DFT results

formula; symmetry; case; functional; remark; ¹⁷⁷Hf isotropic hyperfine parameter a_iso [MHz]; ¹⁷⁷Hf anisotropic hyperfine parameter b (A∥ = a + 2b) [MHz]
HfO2; Pca2_1; complex of Si at the Hf position and an O-site vacancy, charge +1, spin 1/2, on the O site with 4 Hf at a mean 2.18 Å, about C1 symmetry, nucleus: Hf with 6 O at 2.03 to 2.23 Å, 3.48 Å from the atom with the most spin; PBEsol on HSE06 geometries; "hardly checked against measurements for such a metal; the electron may be partly the host's own; the orbital term is left out, and may be large; the isotropic part lacks core polarization"; 108; 11.3
ordered Hf0.5Zr0.5O2; Pc; complex of La at the Hf position and W at the Hf position, polar orthorhombic phase, Hf and Zr in alternate (001) planes, charge -1, spin 1, about C1 symmetry, nucleus: Hf with 7 O at 2.04 to 2.24 Å, 3.46 Å from the atom with the most spin; DD-PBE0 on HSE06 geometries; "hardly checked against measurements for such a metal; the isotropic part lacks core polarization"; 7.12; 0.30
hafnon (HfO4Si); -; complex of F at the O position and P at the Si position, charge +1, spin 1/2, about Cs symmetry, nucleus: Hf with 7 O at 2.09 to 2.26 Å and 1 F at 2.22 Å, 3.52 Å from the atom with the most spin; PBEsol on HSE06 geometries; "this charge is never the stable one; the isotropic part lacks core polarization"; 17.6; 1.79
alpha-Al2O3; R-3c; Hf on Al's site next to Hf on Al's site, charge 0, spin 1, about Ci symmetry, nucleus: Hf with 6 O at 2.05 to 2.17 Å, part of the defect and with the most spin, mean of 2 alike; r²SCAN on HSE06 geometries; "hardly checked against measurements for such a metal; the ground state is unsure; the orbital term is left out, and may be large; the isotropic part lacks core polarization"; 12.7; 7.40